Simulation summary

Cu2Ag2Au5 in C2/m by DFT-r2SCAN => reflectance (450 nm) 52 %, reflectance (550 nm) 66 %, reflectance (633 nm) 75 %, reflectance (650 nm) 78 %